Computed values

## MnAu2 in I4/mmm, no. 139
r²SCAN results
energy of formation: -0.30 eV per atom